DFT results

HSE12s predicts that a (100) surface slab of Rb<sub>2</sub>PBr<sub>5</sub> (≈12-Å-thick layer, indices in the ordered crystal's lattice basis) has a VBM depth below vacuum of 6.31 eV. v2-sregTM gives a two-dimensional structure of PdN<sub>2</sub>O<sub>6</sub> (P2<sub>1</sub>/c) (1-layer slab) a VBM depth below vacuum of 7.09 eV. r2SCAN meta-GGA gives the (100) surface plane of Cs<sub>2</sub>GeCl<sub>4</sub>Br<sub>2</sub> (I4/mmm) (film 11.1 angstroms in thickness) a VBM depth below vacuum of 6.90 eV. DFT (PBEsol) predicts that the (100) surface plane of Sr<sub>5</sub>S<sub>4</sub>Se (C2/m) (film 6.1 angstroms in thickness) has a VBM depth below vacuum of 3.53 eV. SCAN gives the (010) surface plane of AuLiS<sub>2</sub> (C2/m) (film 12.4 angstroms in thickness) a VBM depth below vacuum of 4.96 eV. DFT (PBEsol) predicts that the (001) surface plane of ZnSb<sub>2</sub> (P2<sub>1</sub>/c) (film 4.3 angstroms in thickness) has a VBM depth below vacuum of 4.94 eV. N12 predicts that the (100) surface plane of Ba<sub>4</sub>SbTe<sub>2</sub>Cl (I4/mmm) (film 13.7 angstroms in thickness) has a VBM depth below vacuum of 2.97 eV. r²SCAN+SOC gives the (11-20) surface plane of AuAgCa<sub>2</sub>As<sub>2</sub> (P-6m2) (film 8.8 angstroms in thickness) a VBM depth below vacuum of 4.24 eV. r2SCAN meta-GGA gives the (010) surface plane of Zn<sub>4</sub>HgTe<sub>5</sub> (Imm2) (film 10.9 angstroms in thickness) a VBM depth below vacuum of 5.20 eV. N12 gives a two-dimensional structure of In<sub>2</sub>ZnS<sub>4</sub> (remark: doubtful) a VBM depth below vacuum of 4.08 eV. HSE06 hybrid DFT gives the (110) surface of Ba2CaWO6 (Fm-3m) (11.8 Å film) a VBM depth below vacuum of 6.00 eV. TASK predicts that the (001) surface plane of PbAgAsS<sub>3</sub> (P2<sub>1</sub>/c) (film 7.3 angstroms in thickness) has a VBM depth below vacuum of 5.18 eV. DFT (PBEsol) gives the (11-20) surface of InB2P2As (P3m1) (7.0 Å film) a VBM depth below vacuum of 4.98 eV. HSE06 hybrid DFT gives the (11-20) surface plane of Be<sub>2</sub>MgP<sub>2</sub> (P-3m1) (film 5.4 angstroms in thickness) a VBM depth below vacuum of 5.45 eV. HSE06 hybrid DFT predicts that the (010) surface plane of Bi<sub>2</sub>ZnF<sub>8</sub> (C2/m) (film 7.3 angstroms in thickness) has a VBM depth below vacuum of 8.57 eV. HSE12s gives the (010) surface of In2GaP2Sb (Cm) (8.4 Å film) a VBM depth below vacuum of 5.38 eV. HSE06 hybrid DFT predicts that a two-dimensional structure of TiHf<sub>4</sub>SSe<sub>9</sub> has a VBM depth below vacuum of 6.14 eV. r²SCAN+rVV10 predicts that the (010) surface plane of V<sub>2</sub>Co<sub>2</sub>O<sub>7</sub> (C2/m) (film 8.5 angstroms in thickness) has a VBM depth below vacuum of 5.86 eV. r²SCAN+rVV10 gives a sheet of CaGe2As2 (R-3m) (1 layer) a VBM depth below vacuum of 4.72 eV. DFT (PBEsol) gives the (100) surface of Cs2PbCl2Br2 (I4/mmm) (5.6 Å film) a VBM depth below vacuum of 5.50 eV. HSE06 hybrid DFT predicts that the (100) surface plane of VTlCs<sub>2</sub>Se<sub>4</sub> (I-42m) (film 8.4 angstroms in thickness) has a VBM depth below vacuum of 5.75 eV. HSE12s predicts that the (11-20) surface plane of Al<sub>2</sub>In<sub>3</sub>PSb<sub>4</sub> (R3m) (film 4.4 angstroms in thickness) has a VBM depth below vacuum of 5.50 eV. DFT (PBEsol) predicts that the (110) surface of K2HgTe2 (C2/m) (14.6 Å film) has a VBM depth below vacuum of 3.48 eV. HSE06 hybrid DFT predicts that the (10-10) surface plane of β-TeO<sub>3</sub> (film 4.3 angstroms in thickness) (remark: doubtful: the cells may differ in a second way, such as a distortion that only some of them made, so their differences needn't come from the stated change) has a VBM depth below vacuum of 10.24 eV.